Calculated properties

Crystal & Symmetry & Method & Energy of mixing from YbO and YbS in the Fm-3m structure [meV/atom] \\
\hline
Yb2SO & P4/mmm & MACE-MPA-0 (machine-learned potential) & 363.4 \\